Calculated properties

With DFT (r2SCAN), we obtain for MgSiO3 (space group P63/mmc) a ρ of 3.59 g/cm^3, an energy relative to the most stable decomposition products of 302 meV atom⁻¹ and a cohesive energy of 5.75 eV/atom. As measured, MgSiO3 (enstatite, Pbca) has a density of 3.2 g/cm³ (approximate value).

With r2SCAN+rVV10, we obtain for MgSnSe (space group R-3m) a ρ of 4.13 g/cm^3, an energy relative to the most stable decomposition products of 256 meV atom⁻¹, a cohesive energy of 3.39 eV/atom and a Fermi-level density of states of 0.09 per eV per atom.

With r2SCAN+rVV10, we obtain for Sr3MgAs2F4 (space group R3m) a ρ of 4.31 g/cm^3, an energy relative to the most stable decomposition products of 145 meV atom⁻¹, a cohesive energy of 4.59 eV/atom and a Fermi-level density of states of 0.16 per eV per atom.

Calculations on LaTh3Co2C4H2 (space group C2) with DFT (r2SCAN) yield a ρ of 9.24 g/cm^3, an energy relative to the most stable decomposition products of 119 meV atom⁻¹, a cohesive energy of 5.86 eV/atom and a Fermi-level density of states of 0.19 per eV per atom.

Calculations on FeSc2TiO5N (space group P-6m2) with r2SCAN+U yield a ρ of 4.21 g/cm^3.

With r2SCAN+rVV10, we obtain for In11C20F17 (space group P1) a ρ of 4.31 g/cm^3, an energy relative to the most stable decomposition products of 25 meV atom⁻¹, a cohesive energy of 5.45 eV/atom and a Fermi-level density of states of 0.00 per eV per atom.

Calculations on MoAl4C3 (space group P-3m1) with DFT (r2SCAN) yield a ρ of 4.05 g/cm^3, an energy relative to the most stable decomposition products of 96 meV atom⁻¹, a cohesive energy of 5.49 eV/atom and a Fermi-level density of states of 0.17 per eV per atom.

With DFT (r2SCAN), we obtain for Ga7Ge2 (space group C2/m) a ρ of 5.72 g/cm^3, an energy relative to the most stable decomposition products of 47 meV atom⁻¹, a cohesive energy of 3.02 eV/atom and a Fermi-level density of states of 0.14 per eV per atom.

Calculations on LaMnRhO4 (space group P-1) with r2SCAN+U yield a ρ of 7.16 g/cm^3 and a Fermi-level density of states of 0.151 per eV per atom.

Calculations on Cd3In4Se9 (space group C2) with r2SCAN+rVV10 yield a ρ of 5.50 g/cm^3, an energy relative to the most stable decomposition products of 9 meV atom⁻¹ and a cohesive energy of 3.14 eV/atom.

Calculations on KCuS (space group Cmcm) with r2SCAN+rVV10 yield a ρ of 2.82 g/cm^3, an energy relative to the most stable decomposition products of 12 meV atom⁻¹ and a cohesive energy of 3.56 eV/atom.

Calculations on CsNi3Ag5 (space group P4/nmm) with DFT (r2SCAN) yield a ρ of 8.13 g/cm^3, an energy relative to the most stable decomposition products of 221 meV atom⁻¹, a cohesive energy of 3.00 eV/atom and a Fermi-level density of states of 0.57 per eV per atom.

Calculations on AgMnFeO4 (space group P2/m) with r2SCAN+U yield a ρ of 5.11 g/cm^3 and an energy relative to the most stable decomposition products of 58 meV atom⁻¹.

With r2SCAN+rVV10, we obtain for Li2TlBi (space group P63/mmc) a ρ of 7.87 g/cm^3, an energy relative to the most stable decomposition products of 62 meV atom⁻¹, a cohesive energy of 2.40 eV/atom and a Fermi-level density of states of 0.07 per eV per atom.

With r2SCAN+rVV10, we obtain for rock-salt InSb (space group Fm-3m) (no spin) a ρ of 7.08 g/cm^3, a cohesive energy of 2.78 eV/atom and a Fermi-level density of states of 0.591 per eV per atom. When InSb (F-43m) is measured, the cohesive energy is 128 kcal/mol (four-coordinate structure). When InSb (zincblende, F-43m) is measured, the density is 5.7751 g/cm³ (300 K).

Calculations on InGa2AlO6 (space group P21/m) with DFT (r2SCAN) yield a ρ of 5.67 g/cm^3, an energy relative to the most stable decomposition products of 28 meV atom⁻¹ and a cohesive energy of 5.18 eV/atom.